First-principles data

We ran DFT (PBEsol) on trigonal Al3PAsSb (space group P3m1, trigonal) and found that its electron effective mass is 0.33 m_0.